DFT-PBE predicts that SiO2 in I41/amd has a ΔE relative to C2 of 208.2 meV per atom.
MACE-MPA-0 (machine-learned potential) gives alpha-cristobalite-like CO2 a ΔE relative to C2 of -7.25 meV per atom.